{"formula": "GaP", "sg": "R3m, No. 160", "case": "Sn substituting for Ga, +1.6% (111) epitaxial strain, dopant fraction 1/16", "xc": "LDA", "substitution energy [eV]": 1.41}
{"formula": "Ge3SiO8", "sg": "P2/m", "case": "In substituting for Si, 1 in 4", "xc": "r2SCAN", "remark": "doubtful: it includes the strain energy of another functional's geometry", "substitution energy [eV]": 5.62}
{"formula": "A15 Zr3Sn", "sg": "Pm-3n, No. 223", "case": "Ge substituting for Sn, 1 out of 8", "xc": "MACE-MPA-0 (machine-learned potential)", "substitution energy [eV]": -0.03}
{"formula": "GeSi7", "sg": "R3m, No. 160", "case": "Ga substituting for Si (site 7 of 7), 1 out of 28", "xc": "TPSS", "remark": "doubtful: it includes the strain energy of another functional's geometry", "substitution energy [eV]": 0.70}
{"formula": "In2Al2P3As", "sg": "Pm, No. 6", "case": "Si substituting for As, 1 out of 4", "xc": "AM05", "remark": "doubtful: it includes the strain energy of another functional's geometry", "substitution energy [eV]": 1.74}
{"formula": "Ga5AlN3P3", "sg": "P3m1, No. 156", "case": "C substituting for N (next to 3 Al and 1 Ga), 1 out of 9", "xc": "MACE-MPA-0 (machine-learned potential)", "substitution energy [eV]": 2.15}
{"formula": "MgHgS2", "sg": "R3m, No. 160", "case": "Ga substituting for Hg, +1.5% biaxial strain in the (0001) plane (cubic {111}), 1 in 7 substituted", "xc": "PBEsol", "remark": "doubtful", "substitution energy [eV]": -0.57}
{"formula": "Ta2Si", "sg": "Ibam, No. 72", "case": "Ge substituting for Si, -1% (100) epitaxial strain, dopant fraction 1/8", "xc": "r2SCAN", "substitution energy [eV]": 0.92}
{"formula": "hexagonal InN", "case": "O substituting for N, 1 out of 18", "xc": "r2SCAN", "substitution energy [eV]": -2.47}
{"formula": "GeSi11", "sg": "P3m1", "case": "N substituting for Ge, 1 in 4", "xc": "MACE-MPA-0 (machine-learned potential)", "substitution energy [eV]": 0.78}
{"formula": "TaN", "sg": "P-6m2", "case": "Nb substituting for Ta, under -2.4% of biaxial strain in the (0001) plane, 1 in 18", "xc": "PBE", "remark": "doubtful: it includes the strain energy of another functional's geometry", "substitution energy [eV]": -0.07}
{"formula": "GeSi3O8", "sg": "Cmmm, No. 65", "case": "In substituting for Si (site 2 of 2), 1 out of 6", "xc": "PET-MAD-S 1.6 (machine-learned potential)", "substitution energy [eV]": 6.75}
{"formula": "NaCu2", "sg": "Fd-3m, No. 227", "case": "Pb substituting for Na, 1 out of 8", "xc": "MACE-MPA-0 (machine-learned potential)", "substitution energy [eV]": -0.07}
{"formula": "Hf2Ti6CN7", "sg": "I4/mmm, No. 139", "case": "Pb substituting for Ti (next to 1 C and 5 N), 1 out of 12", "xc": "PBEsol", "substitution energy [eV]": 8.63}
{"formula": "In5AlAs6", "sg": "P3m1, No. 156", "case": "Cd substituting for In (site 1 of 5), 1 out of 15", "xc": "rev-vdW-DF2", "remark": "doubtful: it includes the strain energy of another functional's geometry", "substitution energy [eV]": 0.72}
{"formula": "FePb2TaO6", "sg": "Fm-3m", "case": "Ca substituting for Fe, 1 in 4", "xc": "PBEsol", "substitution energy [eV]": -1.89}
{"formula": "β-Co", "case": "substitutional Ir, 1 out of 27", "xc": "PBEsol", "substitution energy [eV]": 0.27}
{"formula": "TlCl", "sg": "Cmcm, No. 63", "case": "Br substituting for Cl, 1 out of 12", "xc": "LDA", "remark": "doubtful: it includes the strain energy of another functional's geometry", "substitution energy [eV]": 0.13}
{"formula": "In5AlP5As", "sg": "P3m1, No. 156", "case": "Cd substituting for Al, 1 out of 4", "xc": "PBEsol", "substitution energy [eV]": 1.36}
{"formula": "Zr2Ti3N5", "sg": "R-3m, No. 166", "case": "Sn substituting for Ti (site 1 of 2), 1 out of 12", "xc": "r²SCAN+D3(BJ)", "substitution energy [eV]": 6.65}
{"formula": "Cd2SnGeO6", "sg": "R3", "case": "Al substituting for Ge, 1 in 4", "xc": "PBEsol", "remark": "doubtful", "substitution energy [eV]": -1.64}
{"formula": "InAlSb2", "sg": "P-4m2", "case": "Se substituting for Sb, 1 in 16", "xc": "r2SCAN", "remark": "doubtful: it includes the strain energy of another functional's geometry", "substitution energy [eV]": -0.14}
{"formula": "CuAu-I-type PtMn", "case": "Co substituting for Mn, 1 out of 16", "xc": "PET-OMat-S (machine-learned potential)", "substitution energy [eV]": 0.56}
{"formula": "In2GaSb3", "sg": "Cm", "case": "Sn substituting for Ga, 1 in 5", "xc": "SevenNet-0+D3(BJ) (machine-learned potential)", "substitution energy [eV]": 0.35}
{"formula": "L21 NbRu2Al", "case": "Ta substituting for Nb, 1 out of 8", "xc": "SevenNet-l3i5 (machine-learned potential)", "substitution energy [eV]": -0.39}
{"formula": "NbMo3As4", "sg": "Pm, No. 6", "case": "Ge substituting for As (site 1 of 4), at a (001) biaxial strain of -1% (ordered structure's axes), site fraction 1/16", "xc": "r²SCAN+D3(BJ)-ATM", "remark": "doubtful: it includes the strain energy of another functional's geometry", "substitution energy [eV]": 0.56}
{"formula": "TiZrS3Se", "sg": "P3m1, No. 156", "case": "Lu substituting for Zr, 1 out of 4", "xc": "PET-OMat-S (machine-learned potential)", "remark": "doubtful: it includes the strain energy of another functional's geometry", "substitution energy [eV]": 0.40}
{"formula": "Ga3AsSb2", "sg": "P3m1, No. 156", "case": "S substituting for Sb (site 1 of 2), +3% biaxial strain in the (0001) plane (cubic {111}), 1 in 8 substituted", "xc": "PET-OMAD-S (machine-learned potential)", "substitution energy [eV]": -0.45}
{"formula": "HfCo2", "sg": "Fd-3m, No. 227", "case": "Ni substituting for Co, 1 out of 16", "xc": "SevenNet-l3i5 (machine-learned potential)", "substitution energy [eV]": -0.11}
{"formula": "CoAl3", "sg": "Pm-3m, No. 221", "case": "Ga substituting for Al, 1 out of 24", "xc": "PBEsol", "substitution energy [eV]": 0.22}
{"formula": "anhydrite (CaSO4)", "sg": "Cmcm, No. 63", "case": "Ag substituting for Ca, 1 out of 8", "xc": "r2SCAN", "substitution energy [eV]": 8.80}
{"formula": "CdZn5S3Te3", "sg": "P3m1", "case": "P substituting for Te (next to 1 Cd and 3 Zn), 1 in 9", "xc": "MACE-MPA-0 (machine-learned potential)", "substitution energy [eV]": 0.31}